First-principles data

According to PBEsol+SOC, YMn2C2 (I4/mmm) (spins ferromagnetic) has an electronic DOS in a window of about ±0.4 eV centered on the Fermi energy of 0.798 states/eV per atom, a maximum atom-resolved spin moment of 0.592 Bohr magnetons and a maximum absolute m_orb over all atomic sites of 0.004 Bohr magnetons. At the r²SCAN level, Hf3NbO8 (#65) ([010] axis strained by +4.5%, remaining dimensions unchanged) shows an electronic DOS in a window of about ±0.4 eV centered on the Fermi energy of 0.412 states/eV per atom, an E(ε) − E(0) of 34.38 meV per atom and a longitudinal stress in uniaxial tension (+) or compression (−) of 22.59 GPa. At the TPSS level, HfBi2 (#62) shows an electronic DOS in a window of about ±0.4 eV centered on the Fermi energy of 0.336 states/eV per atom. At the optB88-vdW level, ScNb2O6 (#2) shows an electronic DOS in a window of about ±0.4 eV centered on the Fermi energy of 0.410 states/eV per atom. According to WC, NiPd8In5 (#38) has an electronic DOS in a window of about ±0.4 eV centered on the Fermi energy of 0.470 states/eV per atom. According to SOGGA, ZrTi6C2N5 (#8) (uniaxially strained by -3% along [010]) has an electronic DOS in a window of about ±0.4 eV centered on the Fermi energy of 0.330 states/eV per atom. At the GGA-PBEsol level, NiWSe4 (#13) (uniaxially strained by -0.75% along [100]) shows an electronic DOS in a window of about ±0.4 eV centered on the Fermi energy of 0.626 states/eV per atom, an E(ε) − E(0) of 0.313 meV per atom and a longitudinal stress in uniaxial tension (+) or compression (−) of -0.687 GPa. According to GGA-PBEsol, HfCr2AlC2 (P63/mmc) has an electronic DOS in a window of about ±0.4 eV centered on the Fermi energy of 0.676 states/eV per atom, a spin polarization near the Fermi level of 26.05 %, a modulus of rigidity (Hill average) of 116.5 GPa, an E_VRH of 285.1 GPa, an elastic modulus C11 of 321.2 GPa and an elastic modulus C12 of 75.51 GPa. At the GGA-PBEsol level, Ga2Al5As4Bi3 (#160) (at the lattice parameters of Ga2Al5P4Bi3) shows an electronic DOS in a window of about ±0.4 eV centered on the Fermi energy of 0.099 states/eV per atom, a modulus of rigidity (Hill average) of 27.64 GPa, an E_VRH of 73.56 GPa, an elastic modulus C11 of 114.0 GPa, an elastic modulus C12 of 54.40 GPa and an elastic modulus C13 of 45.64 GPa. According to HSE, Ti2TaNbNi2Ge10 (#139) has an electronic DOS in a window of about ±0.4 eV centered on the Fermi energy of 0.319 states/eV per atom. At the SG4 level, TiNb2Ru4Al (R3m) (R3m order with 50% unlike pairs) shows an electronic DOS in a window of about ±0.4 eV centered on the Fermi energy of 0.553 states/eV per atom. At the BEEF-vdW level, FeAu2In (Pmmm) (-1.5% uniaxial strain along [100]) shows an electronic DOS in a window of about ±0.4 eV centered on the Fermi energy of 0.597 states/eV per atom and a maximum atom-resolved spin moment of 2.588 Bohr magnetons. At the DFT-LDA level, VMo3S7Se (#156) shows an electronic DOS in a window of about ±0.4 eV centered on the Fermi energy of 0.219 states/eV per atom, a spin polarization near the Fermi level of -3.18 % and a maximum atom-resolved spin moment of 0.330 Bohr magnetons. At the GAM level, Ta8CP3 (#89) shows an electronic DOS in a window of about ±0.4 eV centered on the Fermi energy of 0.536 states/eV per atom. At the r²SCAN level, ScHf2Fe9 (#166) ([0001] axis strained by -4.5%, remaining dimensions unchanged) shows an electronic DOS in a window of about ±0.4 eV centered on the Fermi energy of 0.610 states/eV per atom, a spin polarization near the Fermi level of 2.07 % and a maximum atom-resolved spin moment of 2.376 Bohr magnetons. At the r²SCAN level, Ba2ScFeO6 (#123) (P4/mmm chemical order, 67% hetero-pairs) (remark: doubtful) shows an electronic DOS in a window of about ±0.4 eV centered on the Fermi energy of 0.345 states/eV per atom and a spin polarization near the Fermi level of -29.46 %.